Calculated properties

Within ωB97M-V//ωB97X-D3(BJ), gaseous MgF (name: magnesium monofluoride) is found to have a Mg 3s share of the orbital emptied by vertical ionization of 81 %, a F 2p share of the orbital emptied by vertical ionization of 5 %, a share of the orbital emptied by vertical ionization that lies outside the free atoms' occupied shells of 12 % and a root-mean-square radius of the orbital emptied by vertical ionization of 1.8 Å.